Calculated properties

1. bixbyite In2O3 (Ia-3), Ga on In's site next to Mo on In's site, charge +1, spin 1, on the In site with 6 O at a mean 2.18 Å and the In site with 6 O at a mean 2.19 Å, about C1 symmetry, nucleus: In with 6 O at 2.13 to 2.26 Å, 3.38 Å from the atom with the most spin: DD-PBE0 on HSE06 geometries (remark: the isotropic part lacks core polarization) indium-115 isotropic HFC constant 111 MHz, anisotropic ¹¹⁵In hyperfine interaction constant b (A∥ = a + 2b) 2.22 MHz
2. zinc-blende indium phosphide, Ga_P, charge +3, spin 1/2, about Cs symmetry, nucleus: In with 3 P at 2.51 to 2.56 Å and 1 Ga at 2.78 Å, 2.78 Å from the atom with the most spin, mean of 2 alike: DD-PBE0 on HSE06 geometries (remark: this charge is never the stable one; the isotropic part lacks core polarization) indium-115 isotropic HFC constant 273 MHz, anisotropic ¹¹⁵In hyperfine interaction constant b (A∥ = a + 2b) 63.0 MHz